Computed values

Calculations on EuCo2Si2 (I4/mmm) with DFT-r2SCAN yield a G of 88 GPa and a Young's modulus E of 209 GPa.

Calculations on V5Al2B4 (Immm) with DFT-r2SCAN yield a G of 151 GPa and a Young's modulus E of 359 GPa.

With DFT-PBE, we obtain for B2V3 (P4/mbm) a G of 201 GPa and a Young's modulus E of 478 GPa.

Calculations on ThSbTe (P4/nmm) with DFT-r2SCAN yield a G of 34.5 GPa and a Young's modulus E of 89 GPa.

With DFT-r2SCAN, we obtain for Ag2Gd (I4/mmm) a G of 29 GPa and a Young's modulus E of 76 GPa.

With DFT-r2SCAN, we obtain for L10 NiPt (P4/mmm) a G of 100 GPa and a Young's modulus E of 263 GPa.

With DFT-r2SCAN, we obtain for ordered Rb0.6Na0.4H (Immm) a G of 10.7 GPa and a Young's modulus E of 26 GPa.

Calculations on Au2La (P-62m) (non-spin-polarized) with DFT-r2SCAN yield a G of 23 GPa and a Young's modulus E of 63 GPa.